## β-Ga2O3 (space group C2/m), Cd on Ga's site, on the 4i site with 6 O neighbours at a mean 2.00 Å
DFT (r2SCAN) results
remark: this charge state isn't settled
Q_Bader(Cd), q = +1: 1.47 e
Q_Bader(Cd), q = -1: 1.32 e

## HfO2 (space group Pca21, no. 29), Cd-on-Hf substitution (CdHf)
DFT (r2SCAN) results
Q_Bader(Cd), q = 0: 1.35 e
Q_Bader(Cd), q = -2: 1.37 e

## 2H-WS2, Cd-on-W substitution (CdW)
r2SCAN+rVV10 results
remark: this charge state isn't settled
Q_Bader(Cd), q = 0: 0.89 e
Q_Bader(Cd), q = -2: 0.92 e